Au substituting for Si at the Σ5 (001) twist grain boundary in diamond-cubic Si, charge 0, one solute atom per 1.48 nm²
functional: DFT (PBEsol)
remark: not checked against measurements
segregation energy at the most stable site, relative to a substitutional site in bulk Si (negative = favorable segregation): -0.93 eV